zinc blende cadmium telluride (F-43m), Va_Cd-H_i pair, charge +1, atom: Cd with 3 Te at 2.75 to 2.77 Å, 5.1 Å from the defect
functional: PBEsol ΔSCF on r2SCAN geometries
remark: such values missed their lab check, which had only other elements
ΔEB(Cd 3d) relative to the perfect crystal: 0.61 eV